[r2SCAN+D3(BJ)] AgAuS2 (C2/m): density of states within about 0.2 eV of the Fermi level = 0.096 states/eV per atom
[r2SCAN+D4] AsIn2LiTe2 (I-4m2): lowest optical phonon at the zone centre (negative if imaginary) = 42.04 cm⁻¹